Calculated properties

1. CaZnO₂ in P3m1: DFT-PBEsol total energy with respect to the I41/amd structure 91.25 meV/atom
2. ThPb in Pm-3m: r2SCAN+SOC (remark: doubtful: it includes the strain energy of another functional's geometry) total energy with respect to the I41/amd structure 42.47 meV/atom
3. NaLaS₂ in I4₁/amd, orthorhombic Fdd2 starting geometry: DFT-PBE (remark: doubtful: it includes the strain energy of another functional's geometry) total energy with respect to the I41/amd structure 0.04 meV/atom